DFT results

| crystal | space group | method | density [g/cm^3] | formation energy with respect to competing phases [meV atom⁻¹] | E_coh [eV/atom] |
|---|---|---|---|---|---|
| B2AsP | P3m1, no. 156 | r²SCAN+rVV10 | 4.20 | 39 | 5.08 |